Computed values

We ran DFT (r2SCAN) on Ir₃V [No. 221] and found that its resistivity ρ at 300 K is 10.9 μΩ cm. We ran N12-SX on Cd₄MgSe₆Zn [No. 156] and found that its computed band gap E_g is 1.85 eV. When W2Nb2S4TeSe3 [Pm] is calculated with LAK, the N(E) within ~0.4 eV of E_F is 0.339 states/eV per atom. When BrCs₂Hg [No. 63] is calculated with hybrid DFT (HSE06), the N(E) within ~0.4 eV of E_F is 0.399 states/eV per atom.